Calculated properties

[PBEsol on HSE06 geometries] elemental silicon, Co in an interstitial position, charge 0, spin 1/2, about D3d symmetry, nucleus: Si with 4 Si at 2.36 Å, 5.9 Å from the atom with the most spin, mean of 12 alike (remark: not HSE06's ground state; another electronic state than HSE06's; not a gapped ground state in this method; the isotropic part lacks core polarization): isotropic hyperfine interaction with the ²⁹Si nucleus = -0.89 MHz, b(²⁹Si) (A∥ = a + 2b) = -0.66 MHz
[DD-PBE0 on HSE06 geometries] 4H-SiC (space group P63mc), Hg on Si's site, 4H polytype, charge +1, spin 3/2, on the hexagonal site of Si, about C3v symmetry, nucleus: Si with 4 C at 1.86 to 1.88 Å, 1.86 Å from the atom with the most spin, mean of 3 alike, the higher in isotropic coupling's size of 2 such (remark: the isotropic part lacks core polarization): isotropic hyperfine interaction with the ²⁹Si nucleus = 5.62 MHz, b(²⁹Si) (A∥ = a + 2b) = -0.37 MHz